GaAlBAs3 in P3m1 was studied in WC (remark: doubtful: the gap is so narrow that the bands may be inverted), where its hole mass (harmonic mean over directions) equals 0.131 m_e. Within PET-OMat-S (machine-learned potential), Zr2NbCo6Sn3 in Immm is found to have a shear modulus (Hill average) of 64.30 GPa, a Young's modulus (Hill average) of 168.7 GPa, a Poisson's ratio (Hill average) of 0.312, a longitudinal speed of sound in a polycrystal of 5.136 km/s, a transverse speed of sound in a polycrystal of 2.684 km/s and an elastic Debye temperature of 360.3 K. Within DFT (r2SCAN), Al5Bi3GaP3 in Pmm2 is found to have a density of 5.008 g/cm³, a mean distance to the nearest neighbour of 2.482 Å, a lattice constant a of 4.161 Å, a lattice constant b of 12.68 Å, a lattice constant c of 5.810 Å and a mean distance from the Bi site to its 4 nearest neighbours of 2.693 Å. HfTiTe4 in P2/m (at 6 GPa) was studied in rVV10, where its lowest optical phonon at the zone centre (negative if imaginary) equals 80.97 cm⁻¹. AgAsO4Zn in I-4 (+0.75% biaxial strain parallel to (001)) was studied in DFT (r2SCAN) (remark: doubtful: two programs disagree under PBEsol), where its shortest distance from As to its first shell of neighbours equals 1.694 Å and its longest distance from As to its first shell of neighbours equals 1.694 Å. intermetallic PtPd in P6_3/mmc was studied in PBEsol+DMFT, where its largest lasting moment of a d shell in the paramagnet equals 0.101 μB, its largest instantaneous moment of a d shell equals 0.741 μB and its mass enhancement of the quasiparticles equals 1.089. intermetallic In2Mg in I4/mcm was studied in DFT-PBEsol, where its resistivity times mean free path, ρλ (along c) equals 8.619 10⁻¹⁶ Ω m². osmium silicide (OsSi2) in Fm-3m (lattice parameters set to FeSi2 values) was studied in AM05 (remark: without LO-TO splitting), where its highest zone-center phonon equals 428 cm⁻¹.